| compound | space group | functional | result |
|---|---|---|---|
| monoclinic Cs1 Li1 O5 Si2 | P2$_1$ | r2SCAN | absolute value of the nuclear quadrupole coupling constant of lithium 0.239 MHz; highest ν$_{NQR}$(Li) 0.124 MHz |
| orthorhombic In2 Pt3 Si1 | Cmcm | r2SCAN | 400–700 nm absorption cross section per volume of a sphere in water in the small-particle limit 16 μm²/μm³; 700–1350 nm absorption cross section per volume of a sphere in water in the small-particle limit 6.6 μm²/μm³ |
| rhombohedral Mn3 Se2 Sn2 | R$\bar{3}$m | r2SCAN | real part ε$_1$ of the complex permittivity for 633 nm light 3.1; Im(ε) at 633 nm 15 |
| SrMn3(CO3)4 | R32 | r2SCAN+U | density of states effective mass for electrons 2.6 m0; electron effective density of states (Nc) at 300 K 1e+20 per cm³; energy difference from the first conduction band to the next with the same spin 0.07 eV; effective mass (holes) 7.1 m0; m$_h$* (DOS) 8.3 m0; effective density of states for holes at T = 300 K 6e+20 per cm³ |
| AgAuTe2 | Immm | r2SCAN+rVV10 | ħω_p (intraband, unscreened) 3.27 eV; smallest principal Drude plasma energy ħω_p 3.14 eV; lowest-energy plasmon 14.02 eV; fraction of incident sunlight absorbed by an opaque specimen 52 %; visible light transmittance of a 10 nm film 37 %; width of the hyperbolic region 0.00 eV |
| hexagonal Bi1 Cu1 Sr1 | P6$_3$/mmc | r2SCAN+rVV10 | D(E$_F$) 0.012 per eV per atom |
| Rb2C2 | Pnma | r2SCAN | shear modulus G 7.9 GPa; Young's modulus E 20.8 GPa; Poisson coefficient 0.32; D$_{calc}$ 2.98 g/cm^3; bulk modulus 19.6 GPa; elastic anisotropy (universal index) 0.25 |
| monoclinic P5 Sr1 | P2$_1$/m | r2SCAN | 400–700 nm absorption cross section per volume of a sphere in water in the small-particle limit 6.8 μm²/μm³; 700–1350 nm absorption cross section per volume of a sphere in water in the small-particle limit 3.7 μm²/μm³ |
| rhombohedral Hf1 O12 P3 V1 | R3c | r2SCAN | volume 13.9 Å³ per atom |
| monoclinic Ba2 Ge1 Te3 | C2/c | r2SCAN+rVV10 | volume 38.7 Å³ per atom |
| rhombohedral Co3 Ni1 | R$\bar{3}$m | r2SCAN | μ$_{0M}$ 1.69 T; degree of spin polarisation at the Fermi energy -68 % |
| Sr3BiO6 | P21/c | r2SCAN | total DOS at the Fermi energy calculated with SOC 0.39 per eV per atom |
| rhombohedral Cr2 Fe3 O24 P6 Te1 | R3 | r2SCAN+U | density of states effective mass for electrons 15 m0; electron effective density of states (Nc) at 300 K 1.4e+21 per cm³; energy difference from the first conduction band to the next with the same spin 0.00 eV; energy separation to the opposite-spin conduction band minimum 1.16 eV; m$_h$* (DOS) 18 m0; effective density of states for holes at T = 300 K 1.9e+21 per cm³ |
| monoclinic Cl6 K2 Na1 Sb1 | P2$_1$/c | r2SCAN+rVV10 | NN Sb–Cl separation 2.65 Å; NN Na–Cl separation 2.73 Å; NN K–Cl separation 3.10 Å |
| monoclinic As3 Cu1 Sn2 | Cc | r2SCAN+rVV10 | stiffness matrix element C$_{46}$ -10.3 GPa |
| orthorhombic Al1 Mg2 Pd1 Pt2 Zr3 | Amm2 | r2SCAN | stiffness matrix element C$_{44}$ 49.9 GPa; stiffness matrix element C$_{55}$ 72.2 GPa; stiffness matrix element C$_{66}$ 62.7 GPa |